Computed values

When BaDyFe4O7 (P1) is calculated with r²SCAN+U (remark: without LO-TO splitting), the maximum zone-center phonon frequency (no LO-TO splitting) is 631 1/cm. When monoclinic Sr₃B₂Se₆ (C2/c, No. 15) is calculated with r²SCAN+rVV10, the root mean square displacement (RMSD) of Se along the crystallographic a axis at 298 K is 0.119 Å, the b-axis RMS displacement of Se at 298 K is 0.101 Å and the rms thermal displacement of Se atoms parallel to c at 298 K is 0.109 Å. We ran r²SCAN+rVV10 on trigonal SrMg₂Sb₂ (P3̄m1, No. 164) (remark: without LO-TO splitting) and found that its maximum zone-center phonon frequency (no LO-TO splitting) is 246 1/cm. We ran r²SCAN+rVV10 on hexagonal BaBr2 (P-62m) and found that its square root of the per-axis mean-square displacement (MSD) of Ba at 298 K is 0.129 Å and its square root of the per-axis mean-square displacement (MSD) of Br at 298 K is 0.138 Å. When chalcopyrite MgSiAs2 (I-42d) is calculated with r²SCAN, the average energy of the polar longitudinal-optic modes is 44 meV. We ran r²SCAN on trigonal AgZnInF₆ (P3̄1c, No. 163) and found that its total (electronic + ionic) dielectric constant is 6. When the P 2p3/2 core level of PNF2 (Cmc21) is calculated with HSE06, the binding energy relative to the valence band maximum is 131.58 eV. We ran r²SCAN and r²SCAN+rVV10 on tetragonal Sr₄GeP₄ (P4₂/nmc, No. 137) and found that its highest polar longitudinal optical phonon frequency is 352 1/cm.